DFT results

Crystal; Symmetry; Theory; Result
AlZnAsSe; R3m, No. 160; r²SCAN+rVV10; "theoretical density 4.54 g/cm³; energy above the convex hull of competing phases 0 meV/atom; cohesive energy 3.51 eV/atom"
AlLaN2; Pnma, No. 62; DFT-r2SCAN; "theoretical density 5.56 g/cm³; energy above the convex hull of competing phases 126 meV/atom; cohesive energy 5.74 eV/atom"
Ac3KGeTe3; P21/m, No. 11; r²SCAN+rVV10; "theoretical density 6.41 g/cm³; energy above the convex hull of competing phases 11 meV/atom; cohesive energy 4.59 eV/atom"
PbVBO5; P3121; r²SCAN+rVV10; "theoretical density 5.62 g/cm³; energy above the convex hull of competing phases 45 meV/atom; cohesive energy 5.88 eV/atom"
CsTaAs2; C2/c; DFT-r2SCAN; "theoretical density 5.02 g/cm³; energy above the convex hull of competing phases 192 meV/atom; cohesive energy 4.02 eV/atom"
Tc3Mo3Rb2Sb3Se3; P-6, No. 174; r²SCAN+rVV10; "theoretical density 6.32 g/cm³; energy above the convex hull of competing phases 82 meV/atom; cohesive energy 4.46 eV/atom"
Ta4S; P4/nmm, No. 129; optB88-vdW; "theoretical density 14.16 g/cm³; energy above the convex hull of competing phases 22 meV/atom; density of states at the Fermi energy 0.69 per eV per atom"
Al4Au2Co3; I4/mmm, No. 139; DFT-r2SCAN; "theoretical density 9.55 g/cm³; energy above the convex hull of competing phases 26 meV/atom; cohesive energy 4.37 eV/atom; density of states at the Fermi energy 0.26 per eV per atom"